{"formula": "hydroxyl-covered monoclinic HfO2(-111) with OH densities of 2.3 nm⁻² (terminal) and 2.3 nm⁻² (bridging)", "case": "Br atom (in Br2HHfO; bonded to Hf) of the adsorbed product of the step O-HfBr3* + H2O → O-HfBr2(OH)* + HBr (earlier: HfBr4 binds at O-H and loses Br as HBr), 0.76 nm⁻² coverage", "xc": "r²SCAN ΔSCF on r²SCAN+rVV10 geometries", "remark": "its lab check passed, but had no case like this; the product may have lower forms", "core-level Br 3d5/2 binding energy (from the vacuum level of the adsorbate-free surface, calibrated to one measured line) [eV]": 74.06}
{"formula": "clean Co(0001)", "case": "Br atom (bonded to Hf, and to Co of the surface; one of 2 alike) of intact adsorbed HfBr4, 1.19 nm⁻² coverage", "xc": "RPBE ΔSCF on r²SCAN+rVV10 geometries", "remark": "its lab check passed, but had no case like this", "core-level Br 3d5/2 binding energy (from the Fermi level, calibrated to one measured line) [eV]": 69.03}
{"formula": "Ir(111) with a quarter monolayer of O adsorbed at fcc hollows in a (2×2) pattern", "case": "Br atom (bonded to 3 Ir of the surface; Br-surface Ir 2.54 to 2.80 Å) of reacted SiBr4 (split into Br2Si (on Ir and O) and 2 × Br (on Ir)), 0.98 nm⁻² coverage", "xc": "r²SCAN ΔSCF on r²SCAN+rVV10 geometries", "remark": "its lab check passed, but had no case like this; other products may be lower", "core-level Br 3d5/2 binding energy (from the Fermi level, calibrated to one measured line) [eV]": 68.47}